Computed values

decomposition of adsorbed cyclo[CH2CH2CH2CH2CH] to adsorbed cyclo[CH2CH2CH2CHCH] and adsorbed H on Si-terminated PtSi(011) (cell axes b < a < c) by harmonic transition-state theory on rev-vdW-DF2 (remark: this method missed its lab check on barriers) → log10 of the forward rate constant in s⁻¹ at 200 °C 1.6, log10 of the forward rate constant in s⁻¹ at 300 °C 3.6, log10 of the forward rate constant in s⁻¹ at 400 °C 5.0, log10(k_rev/s⁻¹) at 300 °C, per site at unit coverages 1.3
surface reaction AlCl(ads) → Al(ads) + Cl(ads) on Al/Sc-terminated Al3Sc(111) by harmonic transition-state theory on RPBE//rev-vdW-DF2 → log10 of the forward rate constant in s⁻¹ at 200 °C 7.3, log10 of the forward rate constant in s⁻¹ at 300 °C 8.2, log10 of the forward rate constant in s⁻¹ at 400 °C 8.9, log10(k_rev/s⁻¹) at 300 °C, per site at unit coverages 10.6, log10 of the reactive sticking probability at 300 °C 0.0
CCCHCHC(C)CC* fragmentation step giving CHCHCC* + CCCC* on an Ru(10-15) slab by harmonic transition-state theory on rev-vdW-DF2 (remark: this method missed its lab check on barriers) → log10 of the forward rate constant in s⁻¹ at 200 °C 0.8, log10 of the forward rate constant in s⁻¹ at 300 °C 3.1, log10 of the forward rate constant in s⁻¹ at 400 °C 4.7, log10(k_rev/s⁻¹) at 300 °C, per site at unit coverages 3.4
bond cleavage in C2H5* yielding CH3CH* and H* on the Mo/N-terminated (001) facet of β-phase Mo2N by harmonic transition-state theory on RPBE//rev-vdW-DF2 → log10 of the forward rate constant in s⁻¹ at 200 °C 5.6, log10 of the forward rate constant in s⁻¹ at 300 °C 6.9, log10 of the forward rate constant in s⁻¹ at 400 °C 7.8, log10(k_rev/s⁻¹) at 300 °C, per site at unit coverages 6.3
the reaction RuCl4* + H* → RuCl3* + HCl* on Al-terminated RuAl(100) by harmonic transition-state theory on optB88-vdW//rev-vdW-DF2 (remark: the same calculation in rev-vdW-DF2 missed its lab check on barriers; only an estimate, as no saddle converged) → log10 of the forward reaction rate per site in s⁻¹ at unit coverages and 200 °C -14.2, log10 of the forward reaction rate per site in s⁻¹ at unit coverages and 300 °C -9.1, log10 of the forward reaction rate per site in s⁻¹ at unit coverages and 400 °C -5.5
WO(C2H5)Cl3* fragmentation step giving WOCl3* + C2H5* on an W(110) slab by harmonic transition-state theory on r2SCAN+rVV10//rev-vdW-DF2 (remark: the same calculation in rev-vdW-DF2 missed its lab check on barriers; a lower path, on which other bonds change too, may exist; only an estimate, as no saddle converged) → log10 of the forward rate constant in s⁻¹ at 200 °C -0.8, log10 of the forward rate constant in s⁻¹ at 300 °C 1.5, log10 of the forward rate constant in s⁻¹ at 400 °C 3.1, log10(k_rev/s⁻¹) at 300 °C, per site at unit coverages -7.0
reaction Al(C2H5)3* → Al(C2H5)2* + C2H5* on Al/Ni-terminated NiAl(110) precovered with 1.8 (Cp) per nm², 1.64 nm² cell by harmonic transition-state theory on r2SCAN+rVV10//rev-vdW-DF2 (remark: the same calculation in rev-vdW-DF2 missed its lab check on clean surfaces' barriers; only an estimate, as no saddle converged; may be too fast, as any rise to the separated fragments isn't counted) → log10 of the forward rate constant in s⁻¹ at 200 °C 8.6, log10 of the forward rate constant in s⁻¹ at 300 °C 9.3, log10 of the forward rate constant in s⁻¹ at 400 °C 9.7, log10 γ (reaction probability per gas-phase collision with the surface, no blocking by the layer, 300 °C) 0.0
surface reaction CH3CH(CH3)NCHCNC(CH3)CH3* + O* ⟶ CH3CH(CH3)NCHCNC(CH2)CH3* + OH* on the Ni(111) slab by harmonic transition-state theory on rev-vdW-DF2 (remark: this method missed its lab check on barriers) → log10 of the forward reaction rate per site in s⁻¹ at unit coverages and 200 °C 4.8, log10 of the forward reaction rate per site in s⁻¹ at unit coverages and 300 °C 6.1, log10 of the forward reaction rate per site in s⁻¹ at unit coverages and 400 °C 7.0, log10(k_rev/s⁻¹) at 300 °C, per site at unit coverages 8.7
adsorbed Nb(CH3O)5 + adsorbed H → adsorbed Nb(CH3O)4 + adsorbed CH3OH on Si-terminated NbSi2(10-12) by harmonic transition-state theory on optB88-vdW//rev-vdW-DF2 (remark: the same calculation in rev-vdW-DF2 missed its lab check on barriers; the barrier may be far too high, as the path may not begin at the reactant's lowest pose) → log10 of the forward reaction rate per site in s⁻¹ at unit coverages and 200 °C -0.8, log10 of the forward reaction rate per site in s⁻¹ at unit coverages and 300 °C 1.8, log10 of the forward reaction rate per site in s⁻¹ at unit coverages and 400 °C 3.6, log10(k_rev/s⁻¹) at 300 °C, per site at unit coverages 8.7
CH3NH(ads) → CH2NH(ads) + H(ads) on the Mo(111) surface by harmonic transition-state theory on rev-vdW-DF2 (remark: this method missed its lab check on barriers) → log10 of the forward rate constant in s⁻¹ at 200 °C 6.7, log10 of the forward rate constant in s⁻¹ at 300 °C 7.7, log10 of the forward rate constant in s⁻¹ at 400 °C 8.4, log10(k_rev/s⁻¹) at 300 °C, per site at unit coverages 5.0
CH2CH* dissociation into CH2* and CH* on the N/Ti-terminated TiN(100) surface by harmonic transition-state theory on r2SCAN+rVV10//rev-vdW-DF2 (remark: the same calculation in rev-vdW-DF2 missed its lab check on barriers) → log10 of the forward rate constant in s⁻¹ at 200 °C -11.1, log10 of the forward rate constant in s⁻¹ at 300 °C -7.1, log10 of the forward rate constant in s⁻¹ at 400 °C -4.2, log10(k_rev/s⁻¹) at 300 °C, per site at unit coverages 8.8
reaction Cu(hfac)(vtms)* → Cu(hfac)* + vtms* on Al-terminated θ-CuAl2(001) precovered with 5.5 CH3 per nm², 1.83 nm² cell, hfac: hexafluoroacetylacetonate, vtms: vinyltrimethylsilane, SiC5H12 by harmonic transition-state theory on RPBE//rev-vdW-DF2 (remark: the surface itself rearranges; the layer rearranges into a higher form than its reference, and a lower one may exist; it may split as it lands; the saddle has no imaginary mode on a rigid slab; may be too fast, as any rise to the separated fragments isn't counted; further bonds break past the saddle; the reactant is unbound in this method, so this means little) → log10 of the forward rate constant in s⁻¹ at 200 °C 7.1, log10 of the forward rate constant in s⁻¹ at 300 °C 8.4, log10 of the forward rate constant in s⁻¹ at 400 °C 9.2
the reaction CHNH* → CNH* + H* on Si-terminated C54-TiSi2(111) by harmonic transition-state theory on r2SCAN+rVV10//rev-vdW-DF2 (remark: the same calculation in rev-vdW-DF2 missed its lab check on barriers) → log10 of the forward rate constant in s⁻¹ at 200 °C -2.2, log10 of the forward rate constant in s⁻¹ at 300 °C 0.5, log10 of the forward rate constant in s⁻¹ at 400 °C 2.4
the reaction SiH3SiH2* → SiH3* + SiH2* on Si-terminated NiSi2(111) by harmonic transition-state theory on r2SCAN+rVV10//rev-vdW-DF2 (remark: the same calculation in rev-vdW-DF2 missed its lab check on barriers) → log10 of the forward rate constant in s⁻¹ at 200 °C 4.4, log10 of the forward rate constant in s⁻¹ at 300 °C 5.7, log10 of the forward rate constant in s⁻¹ at 400 °C 6.7, log10(k_rev/s⁻¹) at 300 °C, per site at unit coverages 3.2
CCHCC* dissociation into CHC* and C2* on the Al/Co-terminated CoAl(110) surface by harmonic transition-state theory on rev-vdW-DF2 (remark: this method missed its lab check on barriers) → log10 of the forward rate constant in s⁻¹ at 200 °C 0.2, log10 of the forward rate constant in s⁻¹ at 300 °C 2.3, log10 of the forward rate constant in s⁻¹ at 400 °C 3.8
elementary step SiClI* + * → SiCl* + I* on tetragonal WSi2(112) with Si termination by harmonic transition-state theory on rev-vdW-DF2 (remark: this method missed its lab check on barriers; the saddle is mainly another motion than the bond's breaking) → log10 of the forward rate constant in s⁻¹ at 200 °C 11.7, log10 of the forward rate constant in s⁻¹ at 300 °C 11.8, log10 of the forward rate constant in s⁻¹ at 400 °C 11.9, log10(k_rev/s⁻¹) at 300 °C, per site at unit coverages 9.4
dissociation of adsorbed CH3CHCHC(CH3)O into adsorbed CH3CCHC(CH3)O and H on the Co/Si-terminated CoSi(100) surface by harmonic transition-state theory on r2SCAN+rVV10//rev-vdW-DF2 (remark: the same calculation in rev-vdW-DF2 missed its lab check on barriers; the slab's lower magnetic state isn't used) → log10 of the forward rate constant in s⁻¹ at 200 °C 4.5, log10 of the forward rate constant in s⁻¹ at 300 °C 6.1, log10 of the forward rate constant in s⁻¹ at 400 °C 7.3, log10(k_rev/s⁻¹) at 300 °C, per site at unit coverages 9.8, log10 of the reactive sticking probability at 300 °C 0.0
reaction RhCp(CO)2* + H* → Rh(CO)2* + CpH* on Rh(111) precovered with 5.1 H per nm², 1.57 nm² cell by harmonic transition-state theory on r2SCAN+rVV10//rev-vdW-DF2 (remark: the same calculation in rev-vdW-DF2 missed its lab check on clean surfaces' barriers; only an estimate, as no saddle converged; the slab's lower magnetic state isn't used; may be too fast, as any rise to the separated fragments isn't counted) → log10 of the forward reaction rate per site in s⁻¹ at unit coverages and 200 °C -4.9, log10 of the forward reaction rate per site in s⁻¹ at unit coverages and 300 °C -1.8, log10 of the forward reaction rate per site in s⁻¹ at unit coverages and 400 °C 0.4
dissociation of adsorbed IrH(PF3)4 into adsorbed Ir(PF3)4 and H on the Al/Ir-terminated IrAl(110) surface by harmonic transition-state theory on rev-vdW-DF2 (remark: this method missed its lab check on barriers; no saddle, as the path falls straight to the products; further bonds break past the saddle) → log10 of the forward rate constant in s⁻¹ at 200 °C 7.9, log10 of the forward rate constant in s⁻¹ at 300 °C 8.7, log10 of the forward rate constant in s⁻¹ at 400 °C 9.3, log10(k_rev/s⁻¹) at 300 °C, per site at unit coverages -1.3, log10 of the reactive sticking probability at 300 °C -4.4
SiHCH3* fragmentation step giving CH3* + SiH* on an Cu(111) slab by harmonic transition-state theory on optB88-vdW//rev-vdW-DF2 (remark: the same calculation in rev-vdW-DF2 missed its lab check on barriers) → log10 of the forward rate constant in s⁻¹ at 200 °C 0.6, log10 of the forward rate constant in s⁻¹ at 300 °C 2.7, log10 of the forward rate constant in s⁻¹ at 400 °C 4.3, log10(k_rev/s⁻¹) at 300 °C, per site at unit coverages 10.2
elementary step cyclo[CH2CH2CH2CH2CH2CH2CH2CH]* → cyclo[CH2CH2CH2CH2CH2CH2CHCH]* + H* on the Ir(111) surface by harmonic transition-state theory on optB88-vdW//rev-vdW-DF2 (remark: the same calculation in rev-vdW-DF2 missed its lab check on barriers) → log10 of the forward rate constant in s⁻¹ at 200 °C 8.8, log10 of the forward rate constant in s⁻¹ at 300 °C 9.6, log10 of the forward rate constant in s⁻¹ at 400 °C 10.2, log10(k_rev/s⁻¹) at 300 °C, per site at unit coverages 5.5
splitting of chemisorbed CH3C(CH3)NH into adsorbed CH3C(CH3)N and a hydrogen adatom on Al-terminated Al3Ta(110) by harmonic transition-state theory on optB88-vdW//rev-vdW-DF2 (remark: the same calculation in rev-vdW-DF2 missed its lab check on barriers; a structure isn't fully relaxed; the program warned about an electronic state) → log10 of the forward rate constant in s⁻¹ at 200 °C 2.6, log10 of the forward rate constant in s⁻¹ at 300 °C 4.5, log10 of the forward rate constant in s⁻¹ at 400 °C 5.7, log10 of the reactive sticking probability at 300 °C -1.5
the reaction CHNCH* → HCN* + CH* on Si-terminated tetragonal MoSi2(112) by harmonic transition-state theory on RPBE//rev-vdW-DF2 (remark: the surface itself rearranges) → log10 of the forward rate constant in s⁻¹ at 200 °C 0.8, log10 of the forward rate constant in s⁻¹ at 300 °C 2.9, log10 of the forward rate constant in s⁻¹ at 400 °C 4.4, log10(k_rev/s⁻¹) at 300 °C, per site at unit coverages -4.7
splitting of chemisorbed CH3I into adsorbed CH3 and an iodine adatom on Si-terminated CoSi2(111) by harmonic transition-state theory on r2SCAN+rVV10//rev-vdW-DF2 (remark: the same calculation in rev-vdW-DF2 missed its lab check on barriers) → log10 of the forward rate constant in s⁻¹ at 200 °C 5.1, log10 of the forward rate constant in s⁻¹ at 300 °C 6.5, log10 of the forward rate constant in s⁻¹ at 400 °C 7.4, log10(k_rev/s⁻¹) at 300 °C, per site at unit coverages -7.1, log10 of the reactive sticking probability at 300 °C -3.3
reaction NO* → N* + O* on Ni/Si-terminated NiSi(010) (axes b < a < c) by harmonic transition-state theory on rev-vdW-DF2 (remark: this method missed its lab check on barriers) → log10 of the forward rate constant in s⁻¹ at 200 °C 11.2, log10 of the forward rate constant in s⁻¹ at 300 °C 11.6, log10 of the forward rate constant in s⁻¹ at 400 °C 11.9, log10(k_rev/s⁻¹) at 300 °C, per site at unit coverages -15.0
Rh(CH2CHCH2)(CO)2* dissociation into Rh(CH2CHCH2)(CO)* and CO* on the Al/Rh-terminated RhAl(110) surface by harmonic transition-state theory on RPBE//rev-vdW-DF2 → log10 of the forward rate constant in s⁻¹ at 200 °C 10.9, log10 of the forward rate constant in s⁻¹ at 300 °C 11.3, log10 of the forward rate constant in s⁻¹ at 400 °C 11.5, log10(k_rev/s⁻¹) at 300 °C, per site at unit coverages 5.9, log10 of the reactive sticking probability at 300 °C 0.0
decomposition CH3CH2CH2* → CH3CHCH2* + H* over Si-terminated IrSi(011), indexed with b < a < c by harmonic transition-state theory on optB88-vdW//rev-vdW-DF2 (remark: the same calculation in rev-vdW-DF2 missed its lab check on barriers) → log10 of the forward rate constant in s⁻¹ at 200 °C 2.5, log10 of the forward rate constant in s⁻¹ at 300 °C 4.4, log10 of the forward rate constant in s⁻¹ at 400 °C 5.7, log10(k_rev/s⁻¹) at 300 °C, per site at unit coverages 8.7
splitting of chemisorbed CH3CHC into adsorbed CH2CHC and a hydrogen adatom on Si-terminated TaSi2(10-12) by harmonic transition-state theory on rev-vdW-DF2 (remark: this method missed its lab check on barriers) → log10 of the forward rate constant in s⁻¹ at 200 °C 3.6, log10 of the forward rate constant in s⁻¹ at 300 °C 5.2, log10 of the forward rate constant in s⁻¹ at 400 °C 6.3
Al(C2H5)3_ad → Al(C2H5)2_ad + C2H5_ad on I-precovered Al3Ti(110) (Al-term., 6.4 I_ad/nm²), 1.4 nm² cell by harmonic transition-state theory on optB88-vdW//rev-vdW-DF2 (remark: the same calculation in rev-vdW-DF2 missed its lab check on clean surfaces' barriers; the barrier may be too high, as the path starts above the reactants' lowest state; may be too fast, as any rise to the separated fragments isn't counted) → log10 of the forward rate constant in s⁻¹ at 200 °C -12.3, log10 of the forward rate constant in s⁻¹ at 300 °C -8.3, log10 of the forward rate constant in s⁻¹ at 400 °C -5.5, log10 γ (reaction probability per gas-phase collision with the surface, no blocking by the layer, 300 °C) -18.6
the reaction ZrI4* + Si* → ZrI3* + SiI* on Si-terminated ZrSi2(021) (axes c < a < b) by harmonic transition-state theory on r2SCAN+rVV10//rev-vdW-DF2 (remark: the same calculation in rev-vdW-DF2 missed its lab check on barriers) → log10 of the forward reaction rate per site in s⁻¹ at unit coverages and 200 °C 6.8, log10 of the forward reaction rate per site in s⁻¹ at unit coverages and 300 °C 7.7, log10 of the forward reaction rate per site in s⁻¹ at unit coverages and 400 °C 8.4, log10(k_rev/s⁻¹) at 300 °C, per site at unit coverages 5.0
SiF4_ad → SiF3_ad + F_ad on δ-Ni2Si (100) (Ni-terminated, axes b < a < c) by harmonic transition-state theory on r2SCAN+rVV10//rev-vdW-DF2 (remark: the same calculation in rev-vdW-DF2 missed its lab check on barriers) → log10 of the forward rate constant in s⁻¹ at 200 °C 2.5, log10 of the forward rate constant in s⁻¹ at 300 °C 4.1, log10 of the forward rate constant in s⁻¹ at 400 °C 5.3, log10(k_rev/s⁻¹) at 300 °C, per site at unit coverages 3.2, log10 of the reactive sticking probability at 300 °C -7.5